Calculations on V₂TaNbO₈ (Immm, orthorhombic) with PET-OMat-S (machine-learned potential) yield a lowest optical-branch frequency at the BZ center (negative for an imaginary mode) of -91.83 cm^-1.
Calculations on a (110)-oriented Hf₂ZrO surface (Pnna, orthorhombic) (9.4 Å thick film) with hybrid DFT (HSE06) yield a DOS near EF (about ±0.2 eV) of 0.518 states/eV per atom.
Calculations on Mg₄In₃Ga₂ (C2/m, monoclinic) with HSEsol yield a DOS near EF (about ±0.4 eV) of 0.329 states/eV per atom.
With DFT (r2SCAN), we obtain for a (100) slab of LaIrSn₃ (~10 Å thick, indexed on the ordered crystal's axes) an E_vac − EF of 4.15 eV.